{"compound": "Y3IrPd2Al3", "space_group": "P-62m, No. 189", "method": "r²SCAN", "shortest Ir–Al distance [Å]": 2.63, "shortest Pd–Al distance [Å]": 2.78, "shortest Y–Ir distance [Å]": 2.89}
{"compound": "Lu2FeB6", "space_group": "Pbam, No. 55", "method": "r²SCAN", "E_f [eV/atom]": -0.69}
{"compound": "HfTaC", "space_group": "P3m1, No. 156", "method": "r²SCAN", "avg. Bader charge (Hf) [e]": 1.43, "avg. Bader charge (Ta) [e]": 0.64, "avg. Bader charge (C) [e]": -2.07}
{"compound": "LaPd2Ga5", "space_group": "Immm, No. 71", "method": "r²SCAN", "C44 [GPa]": 33.9, "C55 [GPa]": 34.2, "C66 [GPa]": 54.2}
{"compound": "Ir2HfSn", "space_group": "P6_3/mmc, No. 194", "method": "r²SCAN", "reflectance (λ = 450 nm) [%]": 49, "reflectance (λ = 550 nm) [%]": 45, "reflectance (λ = 633 nm) [%]": 44, "reflectance (λ = 650 nm) [%]": 43}
{"compound": "Hf5Mn4Ni", "space_group": "P4/mmm, No. 123", "method": "r²SCAN", "avg. Bader charge (Hf) [e]": 1.07, "avg. Bader charge (Mn) [e]": -1.01, "avg. Bader charge (Ni) [e]": -1.32}
{"compound": "Eu2Cu6P5", "space_group": "I4/mmm, No. 139", "method": "r²SCAN", "bulk modulus [GPa]": 106}
{"compound": "Y2GaSi", "space_group": "Amm2, No. 38", "method": "r²SCAN", "volume [Å³/atom]": 22.8}